Simulation summary

Formula & System & Method & Remark & 298 K reaction enthalpy [eV] \\
\hline
reaction Mo(PF3)6(g) + 2/3 O3(g) → Mo(s) + 2 POF3(g) + 4 PF3(g) & - & ωB97M(2) with measured sublimation enthalpies & the same calculation in ωB97M-V missed its lab check & -4.14 \\
reaction 1/2 [RhCl(PF3)2]2(g) + 1/2 chd(g) → Rh(s) + 1/2 C6H6(g) + 2 PF3(g) + HCl(g) & chd: 1,3-cyclohexadiene & ωB97M-V with measured sublimation enthalpies & this method missed its lab check & 0.52 \\
reaction WOCl4(g) + CH3OH(g) → W(s) + CO(g) + 1/2 O2(g) + 4 HCl(g) & - & ωB97M-V with measured sublimation enthalpies & this method missed its lab check & 3.61 \\